Computed values

low quartz (SiO2), S replacing O neighboring interstitial H, net spin 0 μB at charge +1 and 1 μB at charge 0, in a metastable form at charge 0 by HISS (remark: a lower electronic state was found; one charge is never the lowest (negative U); such values missed their lab check) -> lattice relaxation energy in charge state +1, starting from the relaxed structure of charge state 0 4.89 eV, lattice relaxation energy in charge state 0, starting from the relaxed structure of charge state +1 2.23 eV
α-Al2O3 [R-3c], N on O's site next to Y on Al's site, charge 0, spin 1/2, about C1 symmetry, nucleus: O with 4 Al at 1.86 to 1.97 Å, 2.62 Å from the atom with the most spin by HSE06 -> smallest-magnitude principal value of the ¹⁷O hyperfine tensor -3.49 MHz, intermediate-magnitude principal value of the ¹⁷O hyperfine tensor -3.51 MHz, ¹⁷O HFC principal value A_ii (greatest in magnitude) -20.9 MHz, core-polarisation term of the isotropic ¹⁷O HFCC 4.46 MHz
reaction RuCp2* → Ru(Cp)* + (Cp)* on Ru(0001) precovered with 3.8 CO per nm², 1.59 nm² cell by RPBE//rev-vdW-DF2 (remark: any barrier to entering the layer is left out; the saddle is mainly another motion than the bond's breaking) -> transition-state level on the energy profile, with the gas-phase reactant as zero 1.94 eV
Ir(111) (clean surface), surface Ir atom (bonded to 9 Ir, and to Ni of the adsorbate; level with the adsorbate-free surface's top heavy atom) beside the adsorbed product of the step Ni(CO)4 → Ni(CO)3* + CO*, coverage 0.98 per nm² by r2SCAN on r2SCAN+rVV10 geometries (remark: the product may have lower forms) -> Bader atomic charge q(Ir) in the electronic ground state -0.12 e, QTAIM charge of Ir in the presence of the core hole, including the hole's charge -0.28 e